## C11b MoSi2 (112)[1-10] symmetric tilt GB with P on Mo sites, solute coverage of 1.22 nm⁻²
RPBE results
remark: not checked against measurements
segregation energy from the same sort of site in bulk MoSi2 (negative if bound) at the most stable site: -2.28 eV